Computed values

At the MS-B86bl level, Ru8GeSi7 in P4/mmm shows an electronic DOS in a window of about ±0.4 eV centered on the Fermi energy of 0.151 states/eV per atom.
According to r²SCAN, the (101) surface of VPt in P4/mmm (15.4 Å film) has an average nearest-neighbor distance ⟨d_NN⟩ of 2.634 Å, a distance between the top and bottom atomic planes of the slab of 13.21 Å and a minimum nearest-neighbour distance of 2.579 Å.
At the PBEsol level, the MoCo8(001) surface in I4/mmm (d_slab = 5.2 Å) shows a workfunction of 4.84 eV.
At the r2SCAN+rVV10 level, a Va_Mo^{×} center in Mo2VO6 in P42/mnm (36-atom supercell, elemental reference states) (remark: doubtful: it includes the strain energy of another functional's geometry) shows a defect formation enthalpy ΔH_f of 3.16 eV.
According to r²SCAN, a v_Ta^{×} center (site 2 of 2) in Ta3Mo in Immm (supercell of 36 atoms) has a maximum change in position of a host atom of 0.127 Å.
According to r²SCAN, Hf4Bi3Sb5 in Fmm2 has an E_form of -0.27 eV per atom.
According to PBEsol, a (0001) thin film of Y3Co2 (slab thickness of about 12 Å) has a unit-cell parameter a of 4.578 Å, an average nearest-neighbor distance ⟨d_NN⟩ of 2.744 Å and a distance between the outermost atomic planes of 9.622 Å.
According to r²SCAN, the LuVO3 perovskite(100) surface (d_slab = 5.5 Å) has an ionization energy of 3.79 eV.
At the HSE06 level, Zn3SeTe2 in Cc shows a computed min. direct gap of 2.077 eV.
At the HSEsol level, Zr3Mn3Ge2Si in P-62m shows an electronic DOS in a window of about ±0.2 eV centered on the Fermi energy of 0.267 states/eV per atom, a spin polarisation of the electronic states near the Fermi level of 6.79 % and a maximum atom-resolved spin moment of 3.579 μ_B.
According to r²SCAN, Cd2AlBiO6 in R3 has a computed largest E_g near the Fermi energy of 1.968 eV and a computed energy of the lowest unoccupied state relative to the highest occupied state of 1.259 eV.
At the r²SCAN level, the (110) surface of SrZrPd2 in P4/mmm (7.2 Å film) shows an average nearest-neighbor distance ⟨d_NN⟩ of 2.847 Å, a distance between the top and bottom atomic planes of the slab of 5.836 Å and a minimum nearest-neighbour distance of 2.671 Å.
According to LDA, the (11-20) surface of RbZnP in P63/mmc (6.1 Å film) (remark: doubtful: it includes the strain energy of another functional's geometry) has a surface formation energy of 0.66 J/m2.
According to PBEsol, V3Mo2 in R-3m has a C33 of 287.2 GPa, a C44 of 99.92 GPa, a polycrystalline Poisson's ratio ν (Hill average) of 0.353, a polycrystalline P-wave velocity of 6.314 km s⁻¹, a polycrystalline transverse sound velocity of 3.009 km s⁻¹ and a Debye temperature Θ_D from the average sound velocity of 419.9 K.
At the LDA level, the (110) surface of Pt2Pd4In in C2/m (10.7 Å film) (remark: doubtful: it includes the strain energy of another functional's geometry) shows a surface formation energy of 2.17 J/m2.
At the HSE06 level, the TaPt8(110) surface in I4/mmm (d_slab = 11.8 Å) shows a workfunction of 5.34 eV.
According to rVV10, a Sb_Se center (3-fold site) in As2SSe2 in C2/m (1 out of 12) has a substitutional energy of 1.05 eV.
According to HSE06, a v_Cd^{×} center (next to 3 S and 1 Se) in CdZn2S2Se in Cm (supercell of 36 atoms) (remark: doubtful: the moment doesn't fit the electron count, so bands are partly filled on this k-mesh) has a computed largest E_g near the Fermi energy of 1.917 eV, a computed energy of the lowest unoccupied state relative to the highest occupied state of 0.000 eV, a M_tot per cell of 0.504 μ_B and a maximum atom-resolved spin moment of 0.117 μ_B.
According to DSH, a Ge_Te center (site 1 of 5) in Ga7Te10 in R32 (1 out of 20) has a computed largest E_g near the Fermi energy of 0.978 eV.
At the MACE-MPA-0 (machine-learned potential) level, Mg7Pd2Ag in P3m1 shows an average volume per atom of 20.7 Å^3/atom.
According to r²SCAN, a Tl_In center in InGa2AlP4 in P3m1 (1 out of 4) has a unit-cell parameter a of 3.929 Å, a unit-cell parameter c of 13.00 Å, a ⟨d⟩ from the doped site to its 4 NNs of 2.540 Å and a volumetric strain based on volume per atom of 0.355 %.
According to HSE06, Zr8OsRu in P-1 has a computed band gap E_g of 0.00 eV.
At the rVV10 level, the MgFeIr2(110) surface in Fm-3m (d_slab = 8.5 Å) shows a magnetization M of 0.87 μB/atom.
At the PBEsol level, a v_Au^{×} center (site 5 of 7) in MnAu14Ge in Amm2 (supercell of 32 atoms) (remark: doubtful) shows a M_tot per cell of 8.203 μ_B.